{"compound": "clean (010)-oriented NiSi surface (Pnma convention, b shorter than a and c)", "system": "surface Ni atom (bonded to 4 Si, and to C of the adsorbate; 0.3 Å above the adsorbate-free surface's top heavy atom; one of 2 alike) beside intact adsorbed W(CO)6, coverage = 0.89/nm2", "method": "r2SCAN+rVV10", "remark": "the thin slab distorts; the surface is metastable, as it has a lower form; a bond of the surface opens", "minimum Ni–Si bond length [Å]": 2.32, "largest bonded Ni–Si distance [Å]": 2.47, "r(Ni_surf–C_ads) [Å]": 1.88}
{"compound": "Si replacing W at the (112)[1-10] STGB in C11b WSi2", "system": "substituting on the most open W site, one antisite atom per 0.82 nm²", "method": "r2SCAN", "remark": "not checked against measurements; the antisite atom relaxes over 1 Å off that site", "solute binding energy relative to a substitutional site in bulk WSi2, negative if bound [eV]": -2.89}
{"compound": "Al3Sc", "system": "type-B ledge (close-packed, with a triangular microfacet as its riser) on the (111)-oriented surface, L12 structure, unreconstructed, one layer high, from the vicinal (332) surface with terraces 13.3 Å wide, second lowest-energy edge termination in PBEsol at midway chemical potentials, whose least coordinated atom is Sc with 7 neighbours, with 0.33 more Sc atoms per period than the crystal and its terraces would have", "method": "RPBE on rescaled PBEsol geometries", "remark": "the same calculation in r2SCAN+rVV10 missed its lab check", "step-edge formation energy per repeat (Δμ at the centre of the window between the elemental limits) [meV]": 518, "formation energy per unit length of step edge (chemical potentials centered between the pure-element bounds) [meV/Å]": 88.5, "formation energy per step period at the chemical potential of elemental aluminum [meV]": 807, "formation energy per step period at the chemical potential of elemental scandium [meV]": 228}
{"compound": "amorphous InGaZnO4 cooled from the melt at 3 K/ps", "system": "In atom (bonded to 4 O and 1 H; to 5 O without the defect; 1.74 Å from the defect) at an O vacancy holding one H (charge +1; as H on metal; the missing O was bonded to 1 In, 1 Ga and 1 Zn; nearest metals In at 1.7 Å, Ga at 2.1 Å, Zn at 2.2 Å, Zn at 2.8 Å and Ga at 3.0 Å)", "method": "HSE06 on r2SCAN geometries", "remark": "such values missed their lab check, which had only other elements; a learned potential made the glass", "nuclear quadrupole interaction constant C_Q(¹¹⁵In) [MHz]": 369}
{"compound": "monoclinic P21/c HfO2", "system": "-3% biaxial strain relative to the polar phase's (011) plane, lowest-energy orientation for this phase", "method": "HSE06 on r2SCAN+rVV10 geometries", "remark": "not checked against measurements", "HOMO energy relative to the polar Pca2_1 film, anion-aligned [eV]": -0.12, "conduction band minimum relative to that of the polar Pca21 film (aligned at the anions) [eV]": -0.26}
{"compound": "alpha-Al2O3", "space_group": "R-3c", "system": "Sc on Al's site, neutral, 1e20 defects/cm³, averaged over directions", "method": "r2SCAN + T-matrix and Boltzmann transport", "remark": "this method missed its lab check", "phonon thermal conductivity at 300 K with the defect's mass mismatch but unchanged force constants [W/mK]": 38.0, "phonon thermal conductivity at 300 K with defect-induced force-constant changes but no mass difference [W/mK]": 36.0}
{"compound": "aqueous Si etch reaction in which water assisted by the F⁻ ion splits the Si-Si bond of the model cluster Si(SiH3)(OH)2-SiH3", "system": "microsolvated by 3 extra waters, 1 mol/L etchant, associative route", "method": "PBE0-D3(BJ)/SMD//B3LYP-D4", "remark": "this method missed its lab check", "ΔG of the product complex vs. separated reactants (25 °C) [kJ mol⁻¹]": -86.4}
{"compound": "the gas-phase ion-pair formation e⁻ + AsHBr → AsBr⁺ + H⁻ + e⁻", "method": "r2SCAN-D4//ωB97X-D3(BJ)", "remark": "not checked against measurements", "Eth (thermochemical, 0 K) [eV]": 10.88}
{"compound": "Ge(100)-(2×1) with 0.5 ML SH and 0.5 ML H (one of each on every dimer, SH all on one side of the row)", "system": "band of the Ge-H stretch of GeH bonded to three Ge (4 modes per cell), cell area 1.3 nm²", "method": "r2SCAN+rVV10", "remark": "not checked against measurements; this method's intensities are noisy on Si and Ge, and weak ones by twofold or more", "infrared intensity per cell for polarization perpendicular to the surface [km/mol]": 44}
{"compound": "gas-phase silylation Ru(dmpd)2 + SiH4 → Ru(SiH3)(dmpd) + Hdmpd", "system": "Hdmpd: 2,4-dimethyl-1,3-pentadiene, dmpd: 2,4-dimethylpentadienyl", "method": "ωB97X-D3(BJ)", "entropy of activation at 298 K and 1 bar (singlet pathway, from separated reactants) [J/(mol K)]": -151.3, "ZPE contribution to ΔH‡ relative to the separated reactants on the singlet surface [kJ mol⁻¹]": 5.2}
{"compound": "CH3NCH2 on Al-terminated Al3Ta(110)", "method": "RPBE//rev-vdW-DF2", "remark": "the same calculation in rev-vdW-DF2 missed its lab check on binding energies", "Gibbs adsorption energy within the harmonic approximation at 200 °C and 10 Pa [eV]": 0.70, "Gibbs adsorption energy within the harmonic approximation at 300 °C and 10 Pa [eV]": 0.98, "Gibbs adsorption energy within the harmonic approximation at 400 °C and 10 Pa [eV]": 1.25}
{"compound": "step MoF2* + H* → MoF* + HF* on Mo3Si(110) with Si termination", "method": "r2SCAN+rVV10//rev-vdW-DF2", "remark": "this method puts whole depositions too far uphill", "ΔE of reaction with adsorbates at infinite separation [eV]": 0.57}
{"compound": "hydrogen interstitial (H_i) in a-In-Ga-Zn-O with In:Ga:Zn = 1:1:2", "system": "162-atom cell, configuration 2", "method": "HSE06 (relaxed in HSE06)", "remark": "a learned potential made the glass; the activation energy is too high, to judge by measurements", "percolation barrier for migration, referenced to the deepest site, charge +1 [eV]": 1.18}
{"compound": "Si(110) with a monolayer of H (one on each outermost Si atom)", "system": "etch step (*Si)(*SiH)SiF2 + HF(g) + H2O(g) → (*SiH)SiF3 + *SiH + H2O(g) (HF breaking the Si-Si back bond, with H2O as the proton's relay; once the site has reacted with 1 HF), 1.25 nm² surface cell", "method": "rev-vdW-DF2//r2SCAN+rVV10", "remark": "not checked against measurements", "coadsorption energy E_coads of both reactant molecules (negative = bound) [eV]": -0.84, "reaction energy from separated reactants to separated products [eV]": -1.81, "reaction energy from separated reactants to adsorbed products [eV]": -1.82, "E_des of the gaseous product [eV]": 0.01}
{"compound": "adsorbed MoOI4 on Si-terminated tetragonal MoSi2(112)", "method": "detailed balance with unit sticking on r2SCAN+rVV10//rev-vdW-DF2", "remark": "the same calculation in rev-vdW-DF2 missed its lab check on binding energies; the surface itself rearranges; some starts fell apart, so it may be short-lived", "log10(kd/s⁻¹) for desorption at 200 °C": -30.8, "log10(kd/s⁻¹) for desorption at 300 °C": -22.2, "log10(kd/s⁻¹) for desorption at 400 °C": -16.3}
{"compound": "interstitial H2 in a-InGaZnO with In:Ga:Zn = 3:2:1", "system": "averaged over sites lining the voids", "method": "HSE06 + transition-state theory with r2SCAN prefactors", "remark": "a learned potential made the glass; not checked against measurements", "lg of the lowest-barrier H2 hop rate in s⁻¹ at 100 °C and charge 0": -3.2, "lg of the lowest-barrier H2 hop rate in s⁻¹ at 250 °C and charge 0": 1.2, "lg of the lowest-barrier H2 hop rate in s⁻¹ at 400 °C and charge 0": 3.6}
{"compound": "the gas-phase dissociative ionization e⁻ + PH2(CF3) → PH(CF3) + H⁺ + 2 e⁻", "method": "B2GP-PLYP-D3(BJ)//ωB97X-D3(BJ)", "remark": "not checked against measurements", "Eth (thermochemical, 0 K) [eV]": 16.98}
{"compound": "Mo", "space_group": "Im-3m", "system": "point defect Be_Mo", "method": "RPBE + defect scattering theory", "residual resistivity increase per at.% of defects, dilute limit [μΩ cm per at.%]": 5.29}
{"compound": "isolated system of one neutral ruthenium atom and one neutral osmium atom", "system": "for the lowest-energy unrestricted determinant found", "method": "scalar-relativistic MP2", "remark": "less sure, as one determinant describes the pair poorly; unlike r2SCAN's", "Nα − Nβ at R = 0.4 Å": 4}
{"compound": "perovskite-type SrTiO3 in which aluminum replaces 1 of the titanium atoms and fluorine replaces 1 of the oxygen atoms in 8 formula units", "system": "most favorable arrangement found, cell and ions relaxed, space group P1, referred to pseudo-cubic axes a ≤ b ≤ c", "method": "PBEsol", "remark": "not checked against measurements; its symmetry isn't settled", "unit-cell dimension a [Å]": 3.865, "b-axis lattice constant [Å]": 3.878, "cell length c [Å]": 3.903, "cell volume divided by the number of formula units [Å^3]": 58.49, "average M–X–M angle between connected octahedra [deg]": 171.8, "greatest deviation of any interaxial angle from 90° [deg]": 0.1}
{"compound": "vacancy-compensated Mg-doped Pca2₁ ZrO2, Mg on 3.12% of cation sites and vacancies on 1.56% of O sites", "system": "(111)-oriented film at -1% epitaxial strain, biaxial, one Zr31MgO63 special quasirandom structure, uniform switching through the Pbcm phase, oxygen ions passing through the cation planes", "method": "LDA", "remark": "not checked against measurements", "transition-state energy for polarization switching, relative to the initial polar state [meV per formula unit]": 123.0, "total energy change on polarization reversal with the dopant configuration frozen [meV per formula unit]": 0.0, "switched charge density along c divided by two (Ps) [μC cm⁻²]": 64.7}
{"compound": "pristine RuAl (110) facet", "system": "C atom (bonded to 3 H and In, and to Ru of the surface; one of 2 alike) of intact adsorbed InMe3, coverage = 1.00/nm2", "method": "PBEsol ΔSCF on r2SCAN+rVV10 geometries", "remark": "not checked against measurements; at best metastable, as a reacted form is lower", "C 1s CLS (ref.: C bonded to 3 H and In in InMe3 gas, WF of adsorbate-free surface added) [eV]": -1.21}
{"compound": "the gas-phase reaction Cu(P(CH3)3)Cp → CuCp + P(CH3)3", "method": "rev-vdW-DF2//PBE0-D3(BJ)", "remark": "not checked against measurements", "ΔHr(T = 298 K) [kJ mol⁻¹]": 232.7}
{"compound": "TiN(100) (clean surface)", "system": "reaction Ru(tmm)(CO)3 → Ru(tmm)(CO)2* + CO* (Ru(tmm)(CO)3 = tricarbonyl(trimethylenemethane)ruthenium) at a full inhibitor layer of butylamine (bound by BuNH2 → C4H10N* + ½ H2; 5.6 per nm²), 1.78 nm² supercell", "method": "optB88-vdW//r2SCAN+rVV10", "remark": "not checked against measurements; from a constrained structure, not a true saddle; its electronic state is in doubt", "activation energy from the adsorbed state [eV]": 4.08}
{"compound": "lone zinc adatom on the graphene surface", "method": "transition-state theory on r2SCAN+rVV10", "remark": "this method missed its lab check on barriers; the prefactor is assumed, and may be tenfold off; only a scale, as the barrier is under 3 kT", "single-path hopping rate in the most favourable direction at 25 °C [s⁻¹]": 4.9e+12, "single-path hopping rate in the most favourable direction at 100 °C [s⁻¹]": 6.5e+12, "single-path hopping rate in the most favourable direction at 250 °C [s⁻¹]": 9.5e+12, "single-path hopping rate in the most favourable direction at 400 °C [s⁻¹]": 1.3e+13}
{"compound": "the reaction Mo((CH3)3CN)2(HN(CH3)2)(N(CH3)2)(NH)* → Mo((CH3)3CN)2(N(CH3)2)(NH)* + HN(CH3)2* on Mo/N-terminated β-Mo2N(001)", "method": "harmonic transition-state theory on optB88-vdW//rev-vdW-DF2", "remark": "the same calculation in rev-vdW-DF2 missed its lab check on barriers; the program warned about an electronic state", "log10 of the reverse reaction rate per site in s⁻¹ at unit coverages and 300 °C": -3.7}
{"compound": "amorphous In-Ga-Zn-O (In:Ga:Zn = 2:2:1)", "system": "O atom (bonded to 1 In, 1 Ga and 1 Zn at 1.80 to 2.09 Å) (the lower in coupling of 2 such), quenched sample no. 4, free of defects", "method": "HSE06 on r2SCAN geometries", "remark": "such values missed their lab check; a learned potential made the glass", "C_Q (e²qQ/h) of ¹⁷O [MHz]": 4.89}
{"compound": "indium and tantalum co-doped o-ZrO2 (Pbcn), dopant contents 12.5% In and 12.5% Ta of cation sites", "system": "no applied stress, one SQS realization with cell contents Zr24In4Ta4O64", "method": "r2SCAN+rVV10", "remark": "not checked against measurements", "energy relative to the polar o-phase (Pca2_1) [meV per formula unit]": 54.5}
{"compound": "Si0.5Ge0.5(100)-(2×1), with one H on each dimer atom", "system": "reaction Si-H* + aniline → Si-NHPh* + H2, 1.22 nm² cell", "method": "optB88-vdW//r2SCAN+rVV10", "remark": "r2SCAN+rVV10 missed its lab check on barriers; one random arrangement of the alloy", "activation energy from the adsorbed state [eV]": 1.64, "ΔE‡ relative to the separated reactants [eV]": 1.13}
{"compound": "vacancy-compensated Bi-doped Pca2₁ Hf0.5Zr0.5O2, Bi on 12.5% of cation sites and vacancies on 3.12% of O sites", "system": "fully relaxed, one Hf14Zr14Bi4O62 special quasirandom structure (SQS), single-domain, x_1 along the long axis and x_3 along P, with P referenced to fluorite", "method": "r2SCAN+rVV10", "clamped-ion piezoelectric constant e33 [C/m²]": 0.63, "internal-strain term of e33 [C/m²]": -2.31, "C33 (clamped-ion) [GPa]": 403}
{"compound": "NH* on Al/Rh-terminated RhAl(110)", "system": "surface cell area 1.01 nm²", "method": "rev-vdW-DF2", "work function of the adsorbate-covered surface at 7.9 per nm² [eV]": 3.35, "average Bader charge per adsorbate at a coverage of 7.9 nm⁻² [e]": -1.32}
{"compound": "LuSi", "space_group": "Cmcm", "system": "point defect C_i", "method": "r2SCAN", "remark": "not checked against measurements", "relative formation energy of C (most stable site = 0) under extreme Lu-rich conditions, at which a native defect forms at no energy cost [eV]": 1.04, "relative formation energy of C (most stable site = 0) under extreme Si-rich conditions, at which a native defect forms at no energy cost [eV]": 0.00, "formation energy relative to the most stable C site, at the midpoint of the chemical potential range [eV]": 0.00}